DFT results

Compound, Symmetry, Functional, Result
FePd3Pt2, Cmmm, r²SCAN + spin-orbit coupling, "orbital moments (spins along c, Fe) 0.063 μB; orbital moments (spins along c, Pt) 0.095 μB; orbital moments (spins along a, Fe) 0.088 μB; orbital moments (spins along a, Pt) 0.107 μB"
tetragonal Co2FeSi, P4/mmm, r²SCAN + spin-orbit coupling, "orbital moments (spins along c, Co) 0.040 μB; orbital moments (spins along c, Fe) 0.051 μB; orbital moments (spins along a, Co) 0.040 μB; orbital moments (spins along a, Fe) 0.047 μB"